Calculated properties

Within DD-PBE0, interstitial O in loosely packed, low-density amorphous InGaZnO4 (5.24 g/cm³) (at a site where it rests at charge 0 as a peroxide ion, with O bonded to Ga at 1.99 Å, In at 2.21 Å, and O bonded to Zn at 2.07 Å, In at 2.25 Å, Zn at 2.29 Å) (remark: a learned potential made the glass; not checked against measurements, and a related check on crystals missed; a single hole may be bound too weakly; one site in one model; includes a lasting rearrangement of the glass; a lower form of another sort isn't counted) is found to have an effective electron–electron correlation energy U of -1.63 eV.